Crystal  Symmetry  Case  Method  Remark  Formation energy [eV]
Ir-Ni compound Ir₃Ni  P4/mmm, No. 123  neutral Ni(Ir) (next to 12 Ir), Ir-rich limit, 32-atom supercell  hybrid DFT (HSE06)  doubtful: it includes the strain energy of another functional's geometry  0.5